{"formula": "monoclinic Al3LaO6", "sg": "C2/m", "xc": "DFT-r2SCAN", "energy of formation [eV per atom]": -3.37}
{"formula": "tetragonal CsGaP", "sg": "P42/mcm", "xc": "DFT-r2SCAN", "shear modulus [GPa]": 4, "Young's modulus [GPa]": 10}
{"formula": "trigonal Al4BeMgMn2Mo3O16", "sg": "P3m1", "case": "(11-20) slab", "xc": "DFT-r2SCAN", "surface energy [J/m²]": 1.65}
{"formula": "pyrite-type O2Zn", "xc": "r²SCANh", "electronic permittivity": 3.55, "lowest optical vibration at Γ [cm⁻¹]": 135, "highest vibration at Γ, with the longitudinal shift [cm⁻¹]": 933}
{"formula": "monoclinic Ba3NNb5O14", "sg": "Pc", "xc": "HSE06, on the structure from r²SCANh", "electronic permittivity in HSE06": 4.78}
{"formula": "CrAlSi", "sg": "I4mm", "case": "(001) surface", "xc": "DFT-r2SCAN", "surface energy [J/m²]": 1.60}
{"formula": "hexagonal Pt3Zr", "sg": "P63/mmc", "case": "(0001) slab", "xc": "r²SCAN+rVV10", "surface energy [J/m²]": 2.14}
{"formula": "tetragonal AgInTe2", "sg": "I-42d", "xc": "r²SCAN's bands fitted to HSE06's (with spin-orbit coupling)", "band gap of the bands used, in HSE06 with spin-orbit coupling [eV]": 0.78}
{"formula": "monoclinic Al5Ti", "sg": "P2/m", "case": "spin-orbit: if heavy", "xc": "linear response in r²SCAN", "electron-phonon coupling λ": 0.37}
{"formula": "orthorhombic HfN3Ti2", "sg": "Immm", "case": "(103) slab", "xc": "DFT-r2SCAN", "surface energy [J/m²]": 1.54}
{"formula": "orthorhombic O12Sr9Y2", "sg": "Cmmm", "xc": "r²SCAN+rVV10", "bulk modulus [GPa]": 95}
{"formula": "monoclinic HfN8Sc5Ti2", "sg": "P2/m", "xc": "DFT-r2SCAN", "least plasma energy over polarisations [eV]": 3.42, "ratio of the second-greatest to the greatest of the three principal plasma energies": 0.99, "share of sunlight that a flat surface absorbs [%]": 49, "transmittance of daylight through a film 200 nm thick [%]": 5, "plasmonic quality −ε1/ε2 at 555 nm": 0.00, "reflectance at 555 nm [%]": 13}
{"formula": "triclinic AsBrI6Mg2", "sg": "P-1", "xc": "DFT-HSE06", "energy of formation [eV per atom]": -0.85}
{"formula": "monoclinic Cs3CuSe4Si", "sg": "Cm", "xc": "DFT-r2SCAN", "energy of formation [eV per atom]": -1.05}
{"formula": "tetragonal Ni4O5V", "sg": "I4/m", "xc": "r²SCAN+U", "density [g/cm³]": 6.46, "energy above competing phases [meV/atom]": 111}
{"formula": "orthorhombic BeO3Zn2", "sg": "Cmc21", "case": "temperature: 300", "xc": "DFT-r2SCAN", "lattice thermal conductivity along c at 300 K by the Boltzmann equation in r2SCAN [W/(m K)]": 21.87}